| compound | space group | case | theory | remark | result |
|---|---|---|---|---|---|
| PtSe2 | R-3m | sheet, 2 layers | DFT-r2SCAN | - | electron affinity 4.52 eV |
| AlB2-type zirconium boride | - | Mg-on-Zr substitution (Mg_Zr), 1 in 8 | AM05 | - | average DOS within approximately ±0.4 eV of the Fermi level 0.140 states/eV per atom |
| W2S3Te | C2/m | free-standing 2D crystal, 2 layers | r2SCAN-L | - | E_vac − E_VBM 4.34 eV |
| Al3Ba2 | P-1 | neutral Al vacancy (V_Al) (site 1 of 2), 30-atom cell | BLYP | - | average DOS within approximately ±0.4 eV of the Fermi level 0.623 states/eV per atom |
| Al4NiIrRu4 | P4mm | - | DFT-HSE06 | doubtful: it includes the strain energy of another functional's geometry | formation energy from the elements -0.61 eV/atom |
| Li2AgI3 | Cmc21 | - | DFT-PBEsol | doubtful | harmonic mean of the directional hole effective masses 0.924 m0 |
| akimotoite (MgSiO3) | R-3 | Hf substituting for Mg, 1 in 14 | LMBJ | doubtful: differences from other cells or methods may come from unequal k-meshes, smearings or other settings | maximum spin magnetic moment on a single atom 1.490 μB |
| FeCrSr4O6 | C2/m | - | DFT-r2SCAN | not the ground state; doubtful: the run may have ended in a false, metastable or unconverged electronic or spin state | total magnetic moment per atom 0.50 μ_B/atom |
| NiBa2SbO6 | Fm-3m | Sn-on-Sb substitution (Sn_Sb), 1 in 4 | DFT-HSE06 | - | average DOS within approximately ±0.4 eV of the Fermi level 0.121 states/eV per atom |
| CuAg4S2 (0001) | R-3m | 21.3 Å film | DFT (LDA) | - | average DOS within approximately ±0.2 eV of the Fermi level 0.390 states/eV per atom |
| Mo3N2 | R-3m | - | DFT-r2SCAN | - | formation energy from the elements -0.42 eV/atom |
| ScIn2GaN4 | Cm | - | DFT-PBEsol | - | calculated minimum vertical band gap 1.575 eV |
| TiHfSSe3 | - | vanadium-on-Ti substitution in a sheet, 1 in 6 | HSE12 | doubtful: the moment doesn't fit the electron count, so bands are partly filled on this k-mesh | calculated maximum gap around the Fermi energy 0.923 eV; calculated energy of the lowest unoccupied state relative to the highest occupied state 0.000 eV; net spin magnetisation per cell 2 μB; maximum spin magnetic moment on a single atom 1.857 μB |
| Cu5Ag (110) | Amm2 | 6.7 Å film | BEEF-vdW | doubtful: it includes the strain energy of another functional's geometry | surface energy σ 1.19 J m-2 |
| Nb3Mo2CrC6 | C2/m | - | DFT-HSE06 | - | total magnetic moment per atom 0.11 μ_B/atom |
| AuSc5Mg4 | P4/mmm | - | DFT-PBEsol | - | average DOS within approximately ±0.4 eV of the Fermi level 1.051 states/eV per atom |